First-principles data

crystal  space group  method  incompressibility [GPa]
Mn<sub>3</sub>SSe<sub>2</sub>  C2/m  MACE-MPA-0 (machine-learned potential)  57